Calculated properties

r2SCAN predicts that Hf3Rh in Cmcm has a ρ of 13.37 g cm⁻³, a nearest-neighbor distance averaged over all atoms of 2.770 Å, a unit cell dimension a of 7.358 Å, a cell length b of 10.08 Å, a length of lattice vector c of 4.277 Å and an average distance from the Hf site to its 14 nearest neighbors of 3.188 Å. HSE06 gives Ti2RuNiBi2 in No. 122 a ρ of 9.806 g cm⁻³, a nearest-neighbor distance averaged over all atoms of 2.593 Å, a unit cell dimension a of 6.117 Å, a length of lattice vector c of 12.19 Å and an average distance from the Bi site to its 10 nearest neighbors of 2.893 Å. r2SCAN+rVV10 predicts that ScGe2SbTe5 in No. 156 has a ρ of 6.036 g cm⁻³, a nearest-neighbor distance averaged over all atoms of 2.923 Å, a unit cell dimension a of 4.205 Å, a length of lattice vector c of 17.07 Å and an average distance from the Sb site to its 6 nearest neighbors of 3.100 Å. r2SCAN predicts that Zr6RuC in No. 2 has a ρ of 6.919 g cm⁻³, a nearest-neighbor distance averaged over all atoms of 2.313 Å, a unit cell dimension a of 5.132 Å, a cell length b of 5.805 Å, a length of lattice vector c of 5.862 Å and an average distance from the C site to its 6 nearest neighbors of 2.277 Å. PBEsol predicts that BeMg3Se2Te2 in No. 25 has a ρ of 3.832 g cm⁻³, a nearest-neighbor distance averaged over all atoms of 2.549 Å, a unit cell dimension a of 4.158 Å, a cell length b of 4.210 Å, a length of lattice vector c of 12.25 Å and an average distance from the Mg site to its 4 nearest neighbors of 2.659 Å. In experiments on unstrained ErAl2 (Fd-3m), the density is 6.203 g/cm³ (X-ray density). PBEsol gives C15 ErAl2 (+2.4% biaxial strain in the (001) plane) a ρ of 6.007 g cm⁻³, a nearest-neighbor distance averaged over all atoms of 2.921 Å, a shortest bond length from Er to its first coordination sphere of 3.219 Å, a distance from erbium to the furthest atom in its first coordination sphere of 3.413 Å and a strain perpendicular to the (001) plane of -0.897 %. HSE06 predicts that Ag2InAlSSe3 in P1 has a ρ of 5.095 g cm⁻³, a nearest-neighbor distance averaged over all atoms of 2.419 Å, a unit cell dimension a of 5.988 Å, a cell length b of 6.051 Å, a length of lattice vector c of 7.028 Å and an average distance from the Ag site to its 4 nearest neighbors of 2.652 Å. r2SCAN gives A15 Zr3Au (-3% biaxial strain in the (110) plane) a ρ of 9.653 g cm⁻³, a nearest-neighbor distance averaged over all atoms of 2.791 Å, a shortest bond length from Au to its first coordination sphere of 2.987 Å, a distance from gold to the furthest atom in its first coordination sphere of 3.171 Å and a strain perpendicular to the (110) plane of 2.865 %.